DFT results

Q: What does PBEsol give for the orthorhombic MnCoB2 (010) surface [Pmc2_1, #26] (slab thickness = 11.9 Å)?
A: The density of states within about 0.2 eV of the Fermi level is 0.679 states/eV per atom, the spin polarisation near the Fermi level is -49.61 % and the largest spin moment on one atom is 2.781 μB.